Calculated properties

We ran DFT (r2SCAN) on SrRuIrGe2 in I-4m2 and found that its zz component of the Ru electric-field-gradient tensor in its principal axis system is 2.30 ×10²¹ V/m². We ran HSE06 with spin–orbit coupling on Bi1 Se3 Te1 in #11 and found that its Seebeck coefficient S of the undoped material in its most conductive direction at 300 K is 3 μV/K, its Seebeck coefficient S of the undoped material in its most conductive direction at 600 K is 5 μV/K, its Seebeck coefficient S of the undoped material in its most conductive direction at 900 K is 2 μV/K, its Seebeck coefficient α without doping (second most conductive axis, T = 300 K) is -6 μV/K, its Seebeck coefficient α without doping (second most conductive axis, T = 600 K) is -7 μV/K and its Seebeck coefficient α without doping (second most conductive axis, T = 900 K) is -8 μV/K. When Cl6 Cs1 Hg1 Ta1 in #149 is calculated with r2SCAN+rVV10, the zz component of the Hg electric-field-gradient tensor in its principal axis system is 2.86 ×10²¹ V/m² and the EFG asymmetry parameter η at the Hg site is 0.00. We ran r2SCAN+rVV10 with HSE06 band edges on I4/mcm CuAl2(101) on Pnma SnS(100) (remark: this method failed a lab check: a barrier's change between two metals on one substrate) and found that its Ec − EF at the interface is 0.36 eV. When Cr(Ti) in Ge1 O4 Ti1 in #14 is calculated with r2SCAN with HSE06 band edges, the (1+/2+) double donor level above the valence band is 0.05 eV. We ran DFT (r2SCAN) on Ti2VIr in P4/mmm and found that its zz component of the Ir electric-field-gradient tensor in its principal axis system is -19.8 ×10²¹ V/m², its EFG asymmetry parameter η at the Ir site is 0.00, its modulus of the iridium nuclear quadrupole coupling e²Qq/h is 390 MHz and its frequency of the uppermost Ir NQR line is 195 MHz. We ran r2SCAN shifted to the HSE06 gap on Na3 S6 V2 Zr1 in #12 and found that its theoretical E_onset − Eg is 0.02 eV, its direct absorption onset at α = 10 μm⁻¹ is 1.39 eV, its absorption coefficient at 589 nm from direct transitions is 0.00 per μm and its theoretical maximum power conversion efficiency of a 0.5 μm thick solar cell from direct absorption is 26.1 %. We ran r2SCAN with spin–orbit coupling on Ca1 Cr1 Ge3 in #194 and found that its Cr orbital moment for magnetization along the c axis is -0.004 Bohr magnetons and its Cr orbital moment for magnetization along the a axis is -0.010 Bohr magnetons. We ran r2SCAN+rVV10 on the 197Au Mössbauer spectrum of Au1 La1 Sn1 Te3 in #63 and found that its Au quadrupole splitting is 0.48 mm/s, its zz component of the Au electric-field-gradient tensor in its principal axis system is 4.26 ×10²¹ V/m² and its EFG asymmetry parameter η at the Au site is 0.66. We ran DFT (r2SCAN) on Ce1 Si1 Zn1 in #187 and found that its 3p-projected electron count per Si site in the occupied bands is 3.4 and its EF-referenced center of mass of the occupied Si 3p partial DOS is -2.36 eV. We ran r2SCAN+rVV10 with HSE06 band edges on an arsenene/BiClTe heterobilayer and found that its CBO (arsenene − BiClTe) is 0.999 eV. When β-silver aluminium oxide is calculated with GW (G0W0@r2SCAN), the theoretical energy gap is 3.16 eV. Experiment gives AgAlO2 (Pna21) a band gap of 2.95 eV (orthorhombic β).